silylated SiO2 (α-cristobalite, (101) face) with 2.4 –OSi(CH₃)₃ and 2.4 residual OH per nm², C atom (in a molecule with no bond to the surface; bonded to O and 2 C; one of 2 alike) of intact adsorbed acetylacetone (enol), areal coverage of 0.61 per square nanometer; PBEsol ΔSCF on r²SCAN+rVV10 geometries (remark: not checked against measurements; one of several forms of this termination; at best metastable, as a reacted form is lower); C 1s BE shift vs. C bound to O and 2 C in Hacac vapor, r(C–O) 1.25 Å, r(C–C) 1.43–1.50 Å -0.52 eV
clean (-111)-oriented monoclinic HfO2 surface, C atom (bonded to 2 H and 2 C; one of 2 alike) of intact adsorbed BuSH, areal coverage of 0.76 per square nanometer; HSE06 ΔSCF on r²SCAN+rVV10 geometries (remark: not checked against measurements); core-level C 1s binding-energy shift (relative to C bonded to 2 H and 2 C in gaseous BuSH, the lower in binding energy of 2 such) -0.73 eV
pristine β-Si3N4(10-10), C atom (bonded to 3 H and O) of intact adsorbed MeOH, areal coverage of 0.76 per square nanometer; HSE06 ΔSCF on r²SCAN+rVV10 geometries (remark: not checked against measurements; less sure, as electrons probably drifted into a level that the hole pulls down); C 1s CLS (reference: C bonded to 3 H and O in gas-phase MeOH) 1.53 eV